DFT results

Al interstitial in a-Zr61Ni39, relaxation started from the biggest holes in the network, averaged over sites
functional: DFT-r2SCAN
remark: not checked against measurements; a learned potential made the glass
solution energy (against bulk Al): -0.55 eV

self-trapped hole center in the peroxide configuration (q = +2) in a-InGaZnO4 (quench rate 3 K ps⁻¹), located within a few Å of an O atom contributing to the VBM, whose bonds were originally 1.86 Å to Zn and 2.03 and 2.10 Å to In
functional: DFT-r2SCAN
remark: a learned potential made the glass; not checked against measurements, and a related check on crystals missed; one site in one model
transition level below conduction band (+2/0): 1.24 eV
transition level above valence band (+2/0): 0.20 eV

monoclinic hafnium oxide (No. 14), Cr_Hf, charge +1, spin 1/2, about C1 symmetry, nucleus: Cr with 6 O at 1.64 to 2.22 Å, part of the defect and with the most spin
functional: DFT-HSE06
net spin on the atom (in its Voronoi cell): 1.212 electrons
net s spin on the atom (in its PAW sphere): 0.009 electrons
net p spin on the atom (in its PAW sphere): 0.014 electrons
net d spin on the atom (in its PAW sphere): 1.197 electrons

Sn2Na5 (No. 166), geometry optimized at the r²SCAN level
functional: LAK + Boltzmann transport with a constant mean free path
remark: the same calculation in r2SCAN missed its lab check; a component's sign depends on the scattering that is assumed
ordinary weak-field Hall coefficient at 295 K (negative if electron-like) (field along a): 11.2 ×10⁻¹⁰ m³/C
ordinary weak-field Hall coefficient at 295 K (negative if electron-like) (field along c): -0.438 ×10⁻¹⁰ m³/C
ordinary weak-field Hall coefficient at 295 K (negative if electron-like) (averaged over directions): 7.35 ×10⁻¹⁰ m³/C